First-principles data

| compound | system | theory | remark | E_seg relative to a substitutional site in bulk RuAl (negative if bound) [eV] |
|---|---|---|---|---|
| Si_Ru at the Σ5 (310)[001] STGB of CsCl-type RuAl | replacing Ru at the most compressed boundary site, coverage of one solute atom per 0.84 nm² | r2SCAN | not checked against measurements | 0.86 |
| substitutional Si on Al sites at the RuAl(110)/O-terminated α-quartz SiO2(0001) coincidence interface | substituting at the Al site of greatest compression, areal density one solute per 1.26 nm², 10:6 cell matching, rotation angle 0°, SiO2 in-plane strains of 1.1% and -1% | r2SCAN | not checked against measurements; an idealized interface, with no sites tried inside the SiO2; the partner has distorted; may not be fully relaxed; the host has moments that may be an artifact; the interface was relaxed in a higher electronic state | 1.45 |